First-principles data

[r2SCAN with HSE06 band edges] Ba2AlNbO6 (Fm-3m), N-for-O substitution (N_O): transition level above valence band (+1/0) = 1.46 eV, transition level below conduction band (+1/0) = 3.02 eV, transition level above valence band (0/-1) = 1.70 eV, transition level below conduction band (0/-1) = 2.79 eV
[r2SCAN+rVV10] CdAlAsSe (R3m), (11-20) surface, ending in CdAlAsSe over CdAlAsSe: surface energy = 0.66 J/m²